First-principles data

* Hg2SSe(110) surface in I-42d, No. 122, film thickness 8.5 Å: HSE06 hybrid DFT computed energy gap 1.39 eV
* Mg4ScZn5(110) surface in P4/mmm, No. 123, film thickness 9.2 Å: AM05 computed energy gap 0.00 eV
* LiTlZnSe2 in C2/m, No. 12: HSE12+SOC computed energy gap 2.24 eV
* Rb2PoCl6(101) surface in I4/m, No. 87, film thickness 6.0 Å: HSE06 hybrid DFT computed energy gap 4.47 eV
* PbO2 in Pnma: HSE06 hybrid DFT (remark: doubtful) computed energy gap 0.48 eV [lab value: PbO2 (β, P42/mnm): optical gap 1.7 eV]
* Cd3Zn2Se2Te3(100) surface in Imm2, No. 44, film thickness 4.3 Å: HSE12s computed energy gap 2.52 eV
* SnZrO3 in R-3, sheet, 2 layers: rVV10 computed energy gap 2.41 eV
* TiPdSi(110) surface in Pnma, No. 62, film thickness 6.4 Å: HSE06 hybrid DFT computed energy gap 0.00 eV